| formula | space group | method | mixing enthalpy with respect to R3 In2GaAlO6 and R3 Sc2GaAlO6 [meV per atom] |
|---|---|---|---|
| ScInGaAlO6 | R3, No. 146 | DFT-PBE | 1.875 |